Calculated properties

compound	space group	functional	screening wave vector [Å⁻¹]
Cd2SeS	P3m1	a fit to the RPA's screening (on r2SCAN's bands)	1.20
Ga5CuSe8	No. 111	a fit to the RPA's screening (on r2SCAN's bands)	1.22
Nb3Sr2RbO10	No. 127	a fit to the RPA's screening (on r2SCAN's bands)	1.36
alpha-bismuth triborate	No. 5	a fit to the RPA's screening (on r2SCAN's bands)	1.38
Ga4La2Ba6O15	No. 9	a fit to the RPA's screening (on r2SCAN's bands)	1.37
KAg2NbSe4	Ama2	a fit to the RPA's screening (on r2SCAN's bands)	1.19
GeSbTe3	No. 148	a fit to the RPA's screening (on r2SCAN's bands)	1.15
Mg2GeS4	No. 62	a fit to the RPA's screening (on r2SCAN's bands)	1.25
ZnMg2O3	No. 164	a fit to the RPA's screening (on r2SCAN's bands)	1.47
Ti3Bi3LaO12	No. 7	a fit to the RPA's screening (on r2SCAN's bands)	1.40
Sr2SiS4	No. 4	a fit to the RPA's screening (on r2SCAN's bands)	1.27
ordered In0.25Ga0.75N	No. 8	a fit to the RPA's screening (on r2SCAN's bands)	1.39
CaMg2Bi2	P-3m1	a fit to the RPA's screening (on r2SCAN's bands)	1.10
U2CaSrO8	No. 166	a fit to the RPA's screening (on r2SCAN's bands)	1.41
MoScO4	No. 12	a fit to the RPA's screening (on r2SCAN's bands)	1.43
AgCd2InSe4	I-42m	a fit to the RPA's screening (on r2SCAN's bands)	1.17